First-principles data

At the PBEsol level, Si: silicon with 3 N added and 1 Si removed, in charge state +1, structure 7404fc shows an energy relative to the starting structure of -1.31 eV.